First-principles data

SiH4 adsorbed on bare Ru(0001), coverage 0.99 per nm², reacted: split into SiH (on Ru) and 3 × H (on Ru), 3 Si-H bonds opened
functional: RPBE
shortest Si-Ru bond length between adsorbate and surface: 2.38 Å